DFT results

Calculations on the reaction AlH3(N(CH3)3)* → AlH2(N(CH3)3)* + H* on Mo(110) precovered with 5.3 Br per nm² (periodic surface cell of 1.12 square nanometres) with harmonic transition-state theory on r2SCAN+rVV10//rev-vdW-DF2 (remark: the same calculation in rev-vdW-DF2 missed its lab check on clean surfaces' barriers; the layer rearranges into a higher form than its reference, and a lower one may exist; may be too fast, as any rise to the separated fragments isn't counted) yield a log10 of the reactive sticking probability at 300 °C, assuming no blocking by the layer of 0.0.
Calculations on RuO<sub>3</sub>* → RuO<sub>2</sub>* + O* on Ru(0001) precovered with 9.8 O/nm² (periodic surface cell of 1.02 square nanometres) with harmonic transition-state theory on r2SCAN+rVV10//rev-vdW-DF2 (remark: the same calculation in rev-vdW-DF2 missed its lab check on clean surfaces' barriers; any barrier to entering the layer is left out) yield a log10 of the reactive sticking probability at 300 °C, assuming no blocking by the layer of 0.0.